{"compound": "tetragonal Ir-Ni-Cu compound IrNiCu2", "space_group": "#99", "method": "PET-OMat-S (machine-learned potential)", "remark": "without LO-TO splitting", "top optical phonon [cm⁻¹]": 254}
{"compound": "monoclinic BeCd2STe2", "space_group": "#8", "method": "B3LYP", "calculated band gap [eV]": 2.22}
{"compound": "tetragonal AsGaInP", "space_group": "#115", "system": "+1.5% axial strain along [001] at fixed cross-section", "method": "HSE06 hybrid DFT", "calculated band gap [eV]": 1.04}
{"compound": "orthorhombic BIn4Sb5", "space_group": "#44", "method": "DFT (PBEsol)", "density of states within about 0.2 eV of the Fermi level [states/eV per atom]": 0.064, "shear modulus (Hill average) [GPa]": 24.14, "Young's modulus (Hill average) [GPa]": 62.04, "Poisson's ratio (Hill average)": 0.285, "Vickers hardness (empirical estimate) [GPa]": 3.645, "longitudinal speed of sound in a polycrystal [km/s]": 3.702}
{"compound": "trigonal beryllium cadmium selenide (BeCd2Se3)", "space_group": "#156", "method": "PET-OMAD-S (machine-learned potential)", "elastic constant C44 [GPa]": 17.65, "Poisson's ratio (Hill average)": 0.347, "longitudinal speed of sound in a polycrystal [km/s]": 3.886, "transverse speed of sound in a polycrystal [km/s]": 1.883, "elastic Debye temperature [K]": 217.8}
{"compound": "trigonal AsIn6NP4", "space_group": "#156", "system": "pressure: 1 GPa", "method": "r2SCAN50", "volume [Å³ per atom]": 23.3}
{"compound": "ScIn3GaN5", "space_group": "R3m", "method": "r2SCAN+rVV10", "hole mass (harmonic mean over directions) [m_e]": 0.570}
{"compound": "trigonal Al2As4BIn", "space_group": "#156", "method": "r2SCAN meta-GGA", "remark": "without LO-TO splitting", "top optical phonon [cm⁻¹]": 607}
{"compound": "rhombohedral Cl6GeNa2Sn", "space_group": "#146", "method": "r2SCAN meta-GGA", "calculated band gap [eV]": 4.09}
{"compound": "tetragonal cesium potassium calcium arsenide (CsKCa2As2)", "space_group": "#99", "method": "SCAN", "remark": "doubtful: it includes the strain energy of another functional's geometry", "energy of formation [eV per atom]": -0.99}
{"compound": "trigonal HfSSe", "space_group": "#156", "method": "HSE06+D3(BJ)", "volume [Å³ per atom]": 22.4}
{"compound": "La3CuSnSe7", "space_group": "P63", "method": "r2SCAN meta-GGA", "calculated band gap [eV]": 1.60}